First-principles data

r2SCAN-D4//PBE0-D3(BJ) run on gas-phase reaction Sn(OiPr)4 + H2O → Sn(OH)(OiPr)3 + iPrOH (remark: not checked against measurements) finished: 298 K reaction enthalpy = 6.2 kJ mol⁻¹
r2SCAN+rVV10 run on tetragonal (P42/nmc) ZrO2 with Ca on 3.12% of the cation sites and Nb on 6.25% of the cation sites, stress-free, one quasi-random Zr29Nb2CaO64 cell finished: ECN(O) = 3.3, average bond length of O = 2.143 Å
r²SCAN run on baddeleyite-type hafnia, Sr-H pair (Sr_Hf–H_i), net spin 1 μB at charge 0 and 0 μB at charge -1 (remark: one charge is never the lowest (negative U); such values missed their lab check) finished: effective vibrational energy ħΩ of the charge 0 state along the 0/-1 configuration coordinate = 24 meV, lattice relaxation energy in charge state -1, starting from the relaxed structure of charge state 0 = 1.40 eV, Huang–Rhys factor in charge state -1, starting from the geometry of charge state 0 = 45, effective vibrational energy ħΩ of the charge -1 state along the 0/-1 configuration coordinate = 27 meV, PL FWHM (0 K, electron capture, initial charge 0) = 0.59 eV
r2SCAN + T-matrix and Boltzmann transport run on 3C-silicon carbide, substitutional Mn on the Si site, charge +1, 2 unpaired electrons, no free-carrier scattering, 1e20 defects/cm³ (remark: this method missed its lab check on dopants that give free carriers; the defect's scattering is probably a little low; leaves out scattering by the defect's spin or reorientation; may not be converged in the phonon mesh) finished: lattice thermal conductivity reduction at room temperature = 45 %, increase in thermal resistivity at room temperature = 1.6 m K/kW
r2SCAN+rVV10 run on amorphous Si3N4 with 4.3 NH2 and 4.3 NH per nm², reaction N-H* + WCl5 → N-WCl4* + HCl, 1.16 nm² cell (remark: its edge-sharing tetrahedra may be unusually reactive; one patch of a glass that a learned potential made; other bonds change too; the slab has a lower form) finished: product-state length of the newly formed W–N bond = 1.73 Å
r2SCAN molecular dynamics run on (2×1)-reconstructed Si(100) surface with each dimer bearing one H and one OH, the latter always on the same side of the row, and then 2.5 × 10¹⁴ cm⁻² of Cl put in place of OH, recoil ejection of Cl from the surface, kick along the outward normal to the Cl atom, which has 1 Cl-Si bond to the surface and lies 0.16 Å below the highest atom, 1.18 nm² cell at 0 K, one trajectory after a recoil of 5.048 eV finished: surface-normal KE of Cl (t = 10.3 fs) = 4.09 eV, surface-normal KE of Cl (t = 22.3 fs) = 2.79 eV, surface-normal KE of Cl (t = 35.8 fs) = 1.80 eV, surface-normal KE of Cl (t = 55.3 fs) = 1.01 eV, surface-normal KE of Cl (t = 77.8 fs) = 0.68 eV
GGA-PBEsol run on Y-doped, O-deficient Pca2_1 Hf0.5Zr0.5O2 with Y on 6.25% of cation sites and O vacancies on 1.56% (charge-compensating) plus 3.12% (uncompensated) of the O sites, stress-free, one quasi-random Hf15Zr15Y2O61 cell (remark: not checked against measurements) finished: BH = 200 GPa, arithmetic mean of the Voigt and Reuss shear moduli = 95 GPa
r2SCAN+rVV10 run on B2H6 adsorbed on hydroxylated monoclinic ZrO2(-111) with 4.5 × 10¹⁴ bridging OH per cm², coverage 0.75 per nm², intact (remark: at best metastable, as a reacted form is lower in r2SCAN+rVV10) finished: surface deformation energy = 0.02 eV, E_def(adsorbate) = 0.02 eV, interaction energy of the deformed adsorbate and surface = -0.58 eV, change in nonlocal dispersion energy on adsorption = -0.24 eV
PBEsol + Landauer transport run on S at the Σ5 (210)[001] symmetric tilt grain boundary in fcc Cu, substituting for Cu, 3.5 solute atoms per nm² (remark: the same calculation in r2SCAN missed its lab check on pure metals' clean boundaries) finished: ΔγGB (specific resistance change from the clean GB) = 0.486 fΩ m², areal resistance = 0.626 fΩ m², ⟨R⟩, average electron reflection probability = 42.1 %, area-normalized Landauer conductance = 0.6720 ×10¹⁵ S/m²
PBE0-D3(BJ)//ωB97X-D3(BJ) run on the gas-phase dissociative ionization e⁻ + Mo(PhEt)(CO)3 → Mo(CO)3⁺ + PhEt + 2 e⁻, PhEt: ethylbenzene (remark: not checked against measurements) finished: thermochemical reaction threshold ΔE(0 K) = 10.77 eV
CCSD(T)//ωB97X-D3(BJ) run on gaseous Ru(CO)3, name: tricarbonylruthenium (remark: not checked against measurements) finished: IP_vert = 8.19 eV, first adiabatic ionization energy = 7.53 eV, VEA = 1.50 eV, AEA = 1.79 eV, first VDE of the corresponding monoanion = 2.12 eV
PBEsol on HSE06 geometries run on cassiterite (stannic oxide), substitutional Mg on the Sn site, charge -1, spin 1/2, about Cs symmetry finished: total spin population on the Mg atoms = 0.00 electrons, total spin population on the O atoms = 1.03 electrons, total spin population on the Sn atoms = -0.03 electrons
r2SCAN+rVV10//rev-vdW-DF2 run on adlayer of acac on Si-terminated CoSi2(111), 1.49 nm² cell, acac: acetylacetonate (remark: not checked against measurements) finished: average formation energy ΔE_form per adsorbed species at 0.7 adsorbates/nm², with gaseous CH4, H2O and H2 as references = 4.71 eV, average formation energy ΔE_form per adsorbed species at 1.3 adsorbates/nm², with gaseous CH4, H2O and H2 as references = 4.74 eV, average formation energy ΔE_form per adsorbed species at 2.0 adsorbates/nm², with gaseous CH4, H2O and H2 as references = 4.84 eV, average formation energy ΔE_form per adsorbed species at 2.7 adsorbates/nm², with gaseous CH4, H2O and H2 as references = 4.79 eV, average formation energy ΔE_form per adsorbed species at 3.4 adsorbates/nm², with gaseous CH4, H2O and H2 as references = 5.07 eV
r2SCAN+rVV10//rev-vdW-DF2 run on adsorbed H atom on O-precovered Ir(111), O precoverage 7.8 × 10¹⁴ cm⁻², 1.03 nm² cell (remark: the same calculation in rev-vdW-DF2 missed its lab check on clean surfaces) finished: formation energy E_f with respect to gaseous H2 = -0.22 eV, adsorption energy relative to that on the clean surface (positive = destabilized) = 0.41 eV
r²SCAN run on amorphous InGaZnO_x (In/Ga/Zn molar ratio 4/1/1), O atom (bonded to 1 In, 1 Ga and 1 Zn; 3.79 Å from the defect) at an O vacancy holding one H (charge +1; as H on metal; the missing O was bonded to 4 In; nearest metals In at 2.0 Å, In at 2.1 Å, In at 2.2 Å, In at 2.8 Å and In at 3.7 Å) (remark: not checked against measurements; a learned potential made the glass; without the cell's charged background, about 0.2 eV higher per unit of positive charge; with the core hole its sign may differ) finished: initial-state chemical shift of the O 1s binding energy from its mean in the defect-free film = -0.28 eV, defect-induced initial-state shift in the O 1s binding energy of the same atom = 0.06 eV
ωB97M-V//ωB97X-D3(BJ) run on gaseous MoH(CO)⁻, quintet, anion of: carbonylhydridomolybdenum (remark: the singlet is spin-contaminated, so the true gap may differ much; a ground state's spin is unsure) finished: singlet–quintet electronic energy gap, E(singlet) − E(quintet) = 0.53 eV
harmonic transition-state theory on rev-vdW-DF2 run on the reaction SiH2CH3* → SiHCH3* + H* on Si-terminated TiSi(210) (axes b < c < a) (remark: this method missed its lab check on barriers) finished: decadic logarithm of the forward rate coefficient in s⁻¹ at 200 °C = 11.1, decadic logarithm of the forward rate coefficient in s⁻¹ at 300 °C = 11.5, decadic logarithm of the forward rate coefficient in s⁻¹ at 400 °C = 11.8, log10 of the backward rate constant in site⁻¹ s⁻¹ at 300 °C and unit coverages = 12.3
r²SCAN run on amorphous InGaZnO_x (In/Ga/Zn molar ratio 5/1/6), In atom (with a share of the trapped electrons; neighbours O at 2.12, 2.14 and 2.25 Å; nearest metal In at 2.98 Å; 2.99 Å from the defect) at an O vacancy holding one H (charge -1; as H on metal; the missing O was bonded to 1 In, 1 Ga and 1 Zn; nearest metals Ga at 1.8 Å, Zn at 2.1 Å, In at 2.7 Å, In at 3.0 Å and Zn at 3.0 Å) (remark: such values missed their lab check, which had only other elements; a learned potential made the glass; it may ionize in a larger cell; metals trap two of the electrons, and in HSE06 such forms are almost never as stable as charge +1; includes a lasting rearrangement of the glass) finished: ¹¹⁵In quadrupolar coupling constant C_Q = 237 MHz, ηQ = 0.50
DD-PBE0 + transition-state theory with r2SCAN prefactors run on H interstitial in low-density amorphous InGaZnO4 (5.53 g/cm³), 168-atom sample no. 4 (remark: a learned potential made the glass; the activation energy is too high, to judge by measurements; corrected for the glass's own relaxation) finished: lg(D / cm² s⁻¹) at 100 °C, Fermi level at EC, with trapping at charge -1 = -23.3, lg(D / cm² s⁻¹) at 200 °C, Fermi level at EC, with trapping at charge -1 = -18.7, lg(D / cm² s⁻¹) at 300 °C, Fermi level at EC, with trapping at charge -1 = -15.6, lg(D / cm² s⁻¹) at 400 °C, Fermi level at EC, with trapping at charge -1 = -13.5
DFT-LDA run on rutile-phase TiO2, (110) film strained 25% of the way to the lattice of MoO2, space group Imma, the ideal rutile cell's axes a ≤ b (remark: the same calculation in PBEsol on the r2SCAN+rVV10 structure missed its lab check) finished: ε∞,aa = 7.23, ε∞ along b = 7.23, high-frequency dielectric constant along c = 8.82
detailed balance with unit sticking on optB88-vdW//rev-vdW-DF2 run on cyclo[CH2CH2CH2CH2CH2] adsorbed on Si-terminated TaSi2(10-12) (remark: the same calculation in rev-vdW-DF2 missed its lab check on binding energies) finished: log10 of the rate constant for desorption in s⁻¹ at 200 °C = 10.4, log10 of the rate constant for desorption in s⁻¹ at 300 °C = 11.2, log10 of the rate constant for desorption in s⁻¹ at 400 °C = 11.8
ωB97M-V//ωB97X-D3(BJ) run on gas-phase ion-pair formation e⁻ + P(vinyl)2 → P(vinyl)⁻ (rearranged) + C2H3⁺ + e⁻ (remark: not checked against measurements) finished: thermochemical reaction threshold ΔE(0 K) = 10.95 eV
r2SCAN+rVV10 with HSE06 band edges run on monoclinic As2Se3 (arsenic selenide) [#12], O interstitial defect, with the pure elements as reservoirs (remark: a lower state may be missing; not checked against measurements) finished: energy of defect formation with the Fermi level at the gap centre = -0.61 eV, defect charge state q (EF at midgap) = 0.00 e
PBE0-D3(BJ)//ωB97X-D3(BJ) run on gas-phase dissociative electron attachment e⁻ + Ir(allyl)(CO)3 → Ir(allyl)(CO)2⁻ + CO (remark: not checked against measurements) finished: thermochemical reaction threshold ΔE(0 K) = 0.26 eV
r2SCAN-D4//ωB97X-D3(BJ) run on gas-phase negative ion formation via e⁻ + HfCl4(AsH3) → HfCl3(AsH3) + Cl⁻ (remark: not checked against measurements) finished: thermochemical reaction threshold ΔE(0 K) = 1.53 eV
ωB97M-V/SMD//B3LYP-D4 with no outer waters run on TiOCl2(OH)(H2O)2⁻ (aq), distorted octahedral, singlet finished: Ti charge in Knizia's intrinsic atomic orbital scheme = 1.21 e, IAO atomic charge averaged over the Cl ligands = -0.62 e, intrinsic atomic orbital (IAO) partial charge of the oxo ligand = -0.70 e, average IAO charge per water ligand = 0.10 e, net IAO charge on coordinated hydroxide = -0.46 e, highest IAO charge on any H atom = 0.426 e
HISS run on chlorine substituting for oxygen in amorphous indium gallium zinc oxide (In:Ga:Zn = 3:2:1), Fermi level at the conduction band minimum, against ½Cl2 and ½O2 (remark: a learned potential made the glass; not checked against measurements; some of its traps are shallow in r2SCAN, and may ionise in a larger cell) finished: root-mean-square deviation of the formation energy from its site average, charge -1 = 0.75 eV
transition-state theory on optB88-vdW//r2SCAN+rVV10 run on clean TiN(100), reaction Mo(PhEt)2 → C16H19Mo* + H* (by C-H scission, on the surface's metal atoms; Mo(PhEt)2 = bis(ethylbenzene)molybdenum) at a full inhibitor layer of trimethoxy(propyl)silane (bound by Si(nPr)(OMe)3 → SiC5H13O2* + CH3O*; 1.7 per nm²), less one molecule per cell,, 1.78 nm² cell, gas at 10 Pa (remark: not checked against measurements; an unconfirmed saddle; its electronic state is in doubt; with estimated vibrations) finished: log₁₀ of the net reaction rate per surface site (s⁻¹) at 150 °C, side reactions ignored = -2.4, log₁₀ of the net reaction rate per surface site (s⁻¹) at 250 °C, side reactions ignored = -2.3, log₁₀ of the net reaction rate per surface site (s⁻¹) at 350 °C, side reactions ignored = -2.2
r2SCAN-D4/SMD//B3LYP-D4 run on Zr-O bond breaking by H2O in the water-solvated Zr(OH)2F-OZr(OH)3 cluster model of ZrO2, 3 further explicit waters, in pure water, hydrolysis (remark: this method missed its lab check; the change with temperature is unreliable; the metal has fewer neighbors than in many solids, so may react far more easily than its film; the metal may hold too few waters; ωB97M-V's barriers on metals are below measured ones; forms with a further bridge, which can be much lower, were left out) finished: log10 of the Eyring rate constant per bond (s⁻¹) in pure water at 80 °C = 5.5, log10 of the Eyring rate constant per bond (s⁻¹) in pure water at 160 °C = 6.7
transition-state theory on ωB97M-V//r2SCAN+rVV10 run on amorphous SiO2 surface with an OH density of 4.1 nm⁻², MoOCl4 adsorbed, 1.45 nm² cell (remark: not checked against measurements; one patch of a glass that a learned potential made; the slab has a lower form) finished: Arrhenius activation energy Ea,des for desorption of the intact molecule, T = 250 °C = 0.89 eV, log10 of the molecular desorption rate constant in s⁻¹ at 150 °C = 6.8, log10 of the molecular desorption rate constant in s⁻¹ at 250 °C = 8.9, log10 of the molecular desorption rate constant in s⁻¹ at 350 °C = 10.2, log10 of the molecular desorption rate constant in s⁻¹ at 450 °C = 11.2
harmonic transition-state theory on RPBE//rev-vdW-DF2 run on surface step H2O* + I* ⟶ HI* + OH* on NiSi2(111) terminated by Si (remark: no saddle was found on the path) finished: log10 of the backward rate constant in site⁻¹ s⁻¹ at 300 °C and unit coverages = 12.4
LDA + Kubo-Greenwood on PBEsol geometries run on a-WSi2, melt-quenched, atoms at rest (remark: the same calculation in r2SCAN missed its lab check on glasses; the true value may be far higher, owing to localization; such Si-rich glasses come out far too low; not fully relaxed; a learned potential made the glass) finished: ρ_res = 287 μΩ·cm